First-principles data

Crystal	Space group	Method	Result
Y4InN3	P63/mmc	r2SCAN	N 2p orbital occupancy per atom 4.2; normalized first moment of the occupied N 2p projected density of states about EF -3.51 eV
hexagonal Zr₃Ti₄	P6₃/m	r2SCAN	DOS(EF) 1.10 per eV per atom
tetragonal TiNb₂	I4/mmm	r2SCAN	real permittivity ε′ at 633 nm -6.6; ε2 at 633 nm 17
triclinic CrV₂O₆	P-1	r²SCAN+U	minimum V–O interatomic distance 1.68 angstrom; minimum Cr–O interatomic distance 1.93 angstrom
triclinic C₁₈H₁₄Cl₄N₂O₆	P-1	r²SCAN+rVV10	m*_DOS (electrons) 16 m₀; conduction band effective density of states Nc at 300 K 1.5e+21 cm⁻³; energy of the next conduction band above the lowest one 1.20 eV; valence-band hole effective mass 5.1 m₀; density of states effective mass of holes 5.6 m₀; effective valence band density of states (300 K) 3.3e+20 cm⁻³
monoclinic Np(HF₂)F₄	C2/m	r²SCAN+rVV10	minimum H–F interatomic distance 1.14 angstrom; minimum Np–F interatomic distance 2.00 angstrom
tetragonal Sr₂Ni₃IrGe₄	P-4m2	r2SCAN	net magnetization 0.017 T; spin polarisation at the Fermi level 12 %
Mg2ZrZn	Pmmm	r2SCAN	net magnetic moment μ 0.0 μB/atom